Calculated properties

[TASK] Mg4Rb2KCsP4 [I4mm, No. 107], -1% isotropic strain within the (100) plane: theoretical minimum direct energy gap = 3.355 eV
[r²SCAN] Cu2TlCsBr4 [I222, No. 23]: formation enthalpy = -1.0 eV atom⁻¹
[SOGGA11] TaPt2Ni [I4/mmm]: formation enthalpy = -0.7 eV atom⁻¹
[HSE06] BaLa2Hg3 [P4/mmm]: atomic volume = 32 Å^3/atom
[r²SCAN] V3Ta3Se4 [Amm2, No. 38]: density of states N(E) averaged over approximately E_F ± 0.4 eV = 0.774 states/eV per atom
[PET-OMat-S (machine-learned potential)] GaZn2Sc [P4/mmm, No. 123] (remark: without LO-TO splitting): highest optical phonon frequency at Γ = 244 1/cm
[vdW-DF2] ordered Mg0.2Zn0.8Se [I-4m2, No. 119], -3% isotropic strain within the (001) plane: E_strain = 9.523 meV per atom, half-trace of the in-plane stress tensor (compression negative) = -1.984 GPa
[MACE-MPA-0 (machine-learned potential)] ordered Si1.5Ge0.5C3 [Cm, No. 8] (remark: doubtful: it relaxed to a cell whose proportions differ from the given one's by over 8%): formation enthalpy = 0.7 eV atom⁻¹